Computed values

## a free-standing (011) film of 8 cation layers cut from monoclinic (P21/c) HfO2, with 3 H2O taken up on each face per 37 Å² cell
r2SCAN+rVV10 results
remark: not checked against measurements
surface stress component parallel to the 5.09 Å lattice vector (positive = tensile): 0.19 N/m
surface stress in the in-plane direction orthogonal to the 5.09 Å edge of the surface cell (positive values tensile): -0.11 N/m
absolute shear surface stress along the 5.09 Å lattice vector: 0.27 N/m